Simulation summary

formula; space group; case; method; remark; result
Si; Fd-3m; Ru interstitial at the Lomer dislocation, Burgers vector 1/2⟨110⟩, line along ⟨110⟩, glide plane (001), core structure: 5/7 ring, one defect per 15.4 Å of line; r2SCAN meta-GGA; "this method missed its lab check; the crystal between the cell's cores is strongly sheared"; "segregation energy to the dislocation with E_F at VBM + 0.21 eV, sign chosen so that positive means attraction 0.43 eV; segregation energy to the dislocation with E_F at VBM + 0.54 eV, sign chosen so that positive means attraction 0.65 eV"
GaAs; F-43m; H_i at the Ga-terminated core of the 30° Shockley partial, Burgers vector 1/6⟨112⟩, line along ⟨110⟩, glide plane (111), core structure: glide set, with its core atoms paired along the line, one defect per 16.0 Å of line; r2SCAN meta-GGA; "this method missed its lab check in Si; includes the potential of a charged line, which depends on the cell"; "segregation energy to the dislocation with E_F at VBM + 0.18 eV, sign chosen so that positive means attraction 1.59 eV; segregation energy to the dislocation with E_F at VBM + 0.88 eV, sign chosen so that positive means attraction 1.22 eV"